Calculated properties

## Ca4Ta2O9 in P-3c1
G0W0 from r2SCAN (with r2SCAN's spin-orbit coupling added) results
calculated smallest direct gap from G0W0 with spin-orbit coupling: 7.02 eV
calculated direct QP gap minus fundamental QP gap (G_0W_0, SOC included): 0.00 eV

## ScInTe2(0001) slab in R-3m, rhombohedral
r²SCAN results
IP: 3.66 eV